* Au3Ag3Al2 (space group P-62m), neutral O interstitial, 24-atom cell, from the pure elements: PBEsol formation energy -1.31 eV
* In$_{4}$Sb$_{3}$Se (space group I$\bar{4}$2m), neutral In antisite on the Sb site (site 1 of 2), 32-atom cell, chemical potentials of the pure elements: PBEsol formation energy -0.25 eV
* Zn$_{3}$Al (space group I4/mmm), neutral Zn antisite on the Al site, supercell of 32 atoms, under zinc-rich conditions: PBEsol formation energy 0.10 eV
* HfTi$_{3}$Cu$_{2}$ (space group P4mm), neutral Hf antisite on the Cu site (13-fold site), 24-atom cell, chemical potentials of the pure elements: OFR2 (remark: doubtful: it includes the strain energy of another functional's geometry) formation energy 1.91 eV
* Ti8PdSi2Sb4 (space group C2), neutral Si interstitial, 30-atom cell, from the pure elements: r²SCAN+D3(BJ)-ATM formation energy 1.32 eV
* Al$_{8}$PAs$_{5}$Sb$_{2}$ (space group Pm), neutral As antisite on the Al site (site 2 of 8), 48-atom cell, chemical potentials of the pure elements: LAK (remark: doubtful: it includes the strain energy of another functional's geometry) formation energy 2.69 eV
* Mo$_{4}$STe$_{7}$ (space group P1), neutral Mo vacancy (site 4 of 4), 24-atom cell, chemical potentials of the pure elements: rVV10 formation energy 2.56 eV
* Ta$_{2}$Se$_{9}$ (space group P$\bar{1}$), neutral Se vacancy (site 7 of 9), supercell of 44 atoms, under tantalum-rich conditions: r²SCAN+D3(BJ) formation energy 0.12 eV